DFT results

When C₂Cs₂Pd [P3̄m1] is calculated with DFT-PBEsol, the lowest optical phonon at the zone centre (negative if imaginary) is 26.21 cm⁻¹, the mean electronic relative permittivity is 5.388 and the long-wavelength refractive index (mean over directions) is 2.321.
When Al₂InN₃ [Immm] is calculated with DFT (LDA), the lowest optical phonon at the zone centre (negative if imaginary) is 41.95 cm⁻¹.